When Rh on In's site in zinc-blende InP [F-43m] (charge +2, atom: P with 1 Rh at 2.27 Å and 3 In at 2.65 Å, 2.3 Å from the defect) is calculated with r²SCAN ΔSCF (remark: such values missed their lab check, which had only other elements; one k-point can split like atoms by about 0.3 eV), the P 2p initial-state CLS vs. defect-free bulk is 1.19 eV.